Calculations on an O dangling bond (backed by one Si) with added H near the interface of amorphous SiO2 on monolayer MoS2 (1.1 Å into the amorphous SiO2 from interface 1) with HSE06+D3(BJ) (remark: one site in one model; includes a wider rearrangement of the stack; the defect moves or rebonds away from this site; a lower structure may be missing; this method missed its lab check) yield a binding energy (positive if bound) relative to interstitial H 5.1 Å into the amorphous SiO2 (Fermi level at the VBM of monolayer MoS2) of 2.31 eV.